DFT results

monoclinic Mg7Be8InS16 in P2
functional: r2SCANh
calculated band gap with SOC: 1.35 eV
crystallographic density D_x: 2.45 g cm⁻³
energy relative to the most stable decomposition products: 100 meV atom⁻¹